Computed values

Compound & Symmetry & Case & Method & Computed band gap [eV] & lab value \\
\hline
Cu$_2$GeHgSe$_2$Te$_2$ & Amm2, orthorhombic & - & HSE & 0.16 & - \\
B2 NiTi & Pm-3m & at 8 GPa & HSE & 0.00 & NiTi (austenite, Pm-3m) at ambient pressure: band gap 0 eV (metallic, no gap) \\